{"formula": "PbSe4", "sg": "P212121", "xc": "r2SCAN+rVV10", "shear elastic modulus [GPa]": 12, "Young's modulus (Y) [GPa]": 29}
{"formula": "Ag5(PO4)Se", "sg": "P4/nmm", "xc": "r2SCAN+rVV10", "cell volume per atom [Å³/atom]": 15.3}